Task: estimate the r2SCAN+rVV10 shifted to the HSE06 gap result for Ca5In2As6 in Pbam.
Answer: refractive index along the a axis at 589 nm 3.56, index of refraction along b at a wavelength of 589 nm 3.92 and refractive index along the c axis at 589 nm 3.57

Task: estimate the r2SCAN+rVV10 shifted to the HSE06 gap result for In₂Te₅(II).
Answer: RI at 589 nm (vibration direction 3° from a) 3.81, n(589 nm) nearly ⊥ ab 5.26 and index of refraction along b at a wavelength of 589 nm 6.09

Task: estimate the r2SCAN+U shifted to the HSE06 gap result for MnP₄O₁₂ in Pbcn.
Answer: refractive index along the a axis at 589 nm 1.79, index of refraction along b at a wavelength of 589 nm 1.75 and refractive index along the c axis at 589 nm 1.91

Task: estimate the r2SCAN shifted to the HSE06 gap result for SnSb₂O₆ in P3̄1m.
Answer: index of refraction at 589 nm for light polarized perpendicular to the c-axis 2.19 and refractive index along the c axis at 589 nm 2.25

Task: estimate the r2SCAN shifted to the HSE06 gap result for W₄NdNa₅O₁₆ in I4₁/a.
Answer: index of refraction at 589 nm for light polarized perpendicular to the c-axis 1.85 and refractive index along the c axis at 589 nm 1.86
Measurements on it find a refractive index of 1.75 (tetragonal).

Task: estimate the r2SCAN shifted to the HSE06 gap result for LiAcPuO5 in C2/c.
Answer: index of refraction along b at a wavelength of 589 nm 2.07, refractive index at 589 nm nearly normal to the bc plane 2.12 and n(589 nm) at 5° from c 2.15

Q: What does r2SCAN+rVV10 shifted to the HSE06 gap give for CsYMgCl6 in P312?
A: The index of refraction at 589 nm for light polarized perpendicular to the c-axis is 1.64 and the refractive index along the c axis at 589 nm is 1.63.

Q: What does r2SCAN shifted to the HSE06 gap give for Na3PuV2S6 in C2/m?
A: The index of refraction along b at a wavelength of 589 nm is 0.59, the refractive index along the a axis at 589 nm is 1.03 and the n(589 nm, E ⊥ ab) is 2.22.

Q: What does r2SCAN shifted to the HSE06 gap give for HfCaCsF₇ in Cmcm?
A: The refractive index along the a axis at 589 nm is 1.50, the index of refraction along b at a wavelength of 589 nm is 1.49 and the refractive index along the c axis at 589 nm is 1.49.

Task: estimate the r2SCAN shifted to the HSE06 gap result for K3NaTe2O8 in P-3m1.
Answer: index of refraction at 589 nm for light polarized perpendicular to the c-axis 1.68 and refractive index along the c axis at 589 nm 1.72

Task: estimate the r2SCAN+U+rVV10 shifted to the HSE06 gap result for KLiMnI4 in I-4.
Answer: index of refraction at 589 nm for light polarized perpendicular to the c-axis 1.95 and refractive index along the c axis at 589 nm 1.84

Q: What does r2SCAN+rVV10 shifted to the HSE06 gap give for CmOI in P4/nmm?
A: The index of refraction at 589 nm for light polarized perpendicular to the c-axis is 2.30 and the refractive index along the c axis at 589 nm is 2.18.